Calculated properties

We ran PBE on Ruddlesden–Popper Sr3Ti2O7 (space group I4/mmm) and found that its CBM effective mass is 0.62 m₀.
When Cd2Zn2Se3Te (space group Pmm2) is calculated with GLLB-SC, the CBM effective mass is 0.09 m₀.
When N8SiTi5 (space group F-43m, no. 216) is calculated with PBEsol, the CBM effective mass is 0.24 m₀.
We ran r2SCAN+rVV10 on MoTe6W2 (space group P3m1, no. 156) (remark: doubtful) and found that its CBM effective mass is 0.80 m₀.
When AsGa4In2P5 (space group Cm, no. 8) is calculated with PBEsol, the CBM effective mass is 0.10 m₀.
When Li6NbAsO8 (space group P2) (+2% uniaxial strain along [010]) is calculated with PBEsol, the CBM effective mass is 1.38 m₀.
We ran PBEsol on CaO8Ta2Zr (space group C2, no. 5) (-0.5% biaxial strain in the (100) plane) and found that its CBM effective mass is 1.14 m₀.
When Hg3S5SeZn3 (space group P3m1, no. 156) is calculated with PBEsol (remark: doubtful: the gap is so narrow that the bands may be inverted), the CBM effective mass is 0.05 m₀.
We ran r2SCAN on Ba2CaTi3O9 (space group P-3m1) (on the lattice of Ba2SrTi3O9) and found that its CBM effective mass is 0.63 m₀.
When cubic CsGeCl3 (space group Pm-3m) is calculated with PBEsol, the CBM effective mass is 0.12 m₀.
We ran PBE on a sheet of As2S3 and found that its CBM effective mass is 0.90 m₀.
When Pb2ZrSnO6 (space group P4mm) is calculated with LDA, the CBM effective mass is 0.41 m₀.
When Mo2O11Ta2 (space group R-3m, no. 166) (+1.5% uniaxial strain along [11-20]) is calculated with PBE+D3(BJ), the CBM effective mass is 0.71 m₀.
When ordered In0.5Ga1.5O3 (space group Cm, no. 8) (-1% biaxial strain in the (010) plane) is calculated with PBEsol, the CBM effective mass is 0.22 m₀.
We ran PBEsol on bixbyite In2O3 (space group Ia-3) (-2% biaxial strain in the (001) plane) and found that its CBM effective mass is 0.17 m₀. Experimentally, unstrained In2O3 (cubic, Ia-3) has an electron mass of 0.3 m_e.
We ran PBEsol on HfGeO4 (hafnium germanate) (space group Cmmm, no. 65) and found that its CBM effective mass is 0.32 m₀.